First-principles data

the aqueous cleavage of the Si-Br bond of Si(SiH3)3-Br (a cluster model of silicon after a halogen's etch) by water, 1 further explicit water, in pure water, associative path
functional: ωB97M-V/C-PCM//B3LYP-D4
remark: this method missed its lab check; rough, as its top isn't a saddle
largest free energy barrier at 25 °C measured from the reactants or any preceding minimum: 62.5 kJ/mol
log10 of the pseudo-first-order Eyring rate constant per bond in s⁻¹ at 25 °C in pure water: 1.8

elementary step H<sub>2</sub>* → 2H* on Rh(111) in the presence of 4.0 CHC* per nm², lateral cell area: 1.01 nm²
functional: optB88-vdW//rev-vdW-DF2
remark: the same calculation in rev-vdW-DF2 missed its lab check on clean surfaces' barriers; the surface itself rearranges
reverse barrier height, E<sub>b</sub>,rev, from products at infinite separation on the surface: 0.76 eV
transition-state energy relative to the gas-phase reactant: -0.23 eV
change in apparent activation energy relative to the clean surface, both measured from the gas phase: 0.12 eV

CH<sub>3</sub>NH<sub>2</sub>* → CH<sub>3</sub>NH* + H* on Al/Cu-terminated θ-CuAl<sub>2</sub>(101)
functional: harmonic transition-state theory on r2SCAN+rVV10//rev-vdW-DF2
remark: the same calculation in rev-vdW-DF2 missed its lab check on barriers
log10 of the forward rate coefficient in s⁻¹ at 200 °C: 3.2
log10 of the forward rate coefficient in s⁻¹ at 300 °C: 4.9
log10 of the forward rate coefficient in s⁻¹ at 400 °C: 6.1
300 °C reverse rate constant per site at unit coverages, log10(k/s⁻¹): 0.4
log10 γ at 300 °C, γ = reaction probability per gas-surface collision: -1.4

orthorhombic ZrSi<sub>2</sub> in Cmcm, migration of the argon interstitial, kick-out configuration with Ar in place of Si at the energy minimum, taken at the highest saddle for 3D migration, with 3 Zr and 7 Si around Ar and host Si away from the lattice positions
functional: DFT (r2SCAN)
remark: rough, from a coarse k-mesh
relaxation volume: 36.6 Å^3

gaseous GeCl2(thf), name: dichloro(tetrahydrofuran)germanium
functional: binary-encounter-Bethe (BEB) theory on G0W0 levels//ωB97X-D3(BJ)
remark: not checked against measurements
Maxwellian-averaged ionization rate coefficient at an electron temperature of 2 eV: 6.2e-16 m³/s
Maxwellian-averaged ionization rate coefficient at an electron temperature of 3 eV: 5.1e-15 m³/s
Maxwellian-averaged ionization rate coefficient at an electron temperature of 5 eV: 3.3e-14 m³/s
Maxwellian-averaged ionization rate coefficient at an electron temperature of 10 eV: 1.7e-13 m³/s

reaction Ni(dmap)2(g) + 3 SiH2Cl2(g) → NiSi(s) + Hdmap(g) + CH3N(CH3)CH2C(CH3)O(g) + 2 SiHCl3(g) + 2 H2(g), Hdmap: 1-dimethylamino-2-propanol, dmap: 1-dimethylamino-2-propoxide
functional: ωB97M(2) with measured sublimation enthalpies and rev-vdW-DF2's formation energy of the solid
remark: the same calculation in ωB97M-V missed its lab check
enthalpy change of the reaction at 298 K: -0.40 eV

amorphous Ga-Zn oxide (Ga:Zn = 1:2), Zn atom (bonded to 4 O; 3.12 Å from the defect) at interstitial H (charge +1; as a hydroxyl; nearest metals Zn at 2.3 Å, Zn at 2.5 Å, Ga at 2.6 Å, Zn at 2.8 Å and Ga at 2.9 Å)
functional: DFT (r2SCAN)
remark: such values missed their lab check; a learned potential made the glass; includes a lasting rearrangement of the glass
⁶⁷Zn C_Q: 25.6 MHz
electric field gradient asymmetry parameter: 0.57

Bi diffusion along the coincidence interface of Cu(111) with bcc Ta(110), 14:10 coincidence cell, rotation angle 10.2°, Ta strained by 3.1% and -2.7%
functional: DFT (r2SCAN)
remark: this method missed its lab check; an idealized interface
total activation energy for diffusion along [-101]: 1.49 eV
total activation energy for diffusion along [1-21]: 1.49 eV
activation energy difference relative to bulk diffusion, along the easiest direction: 0.03 eV
difference between grain-boundary and bulk activation energies plus segregation energy (lowest-barrier direction): -0.62 eV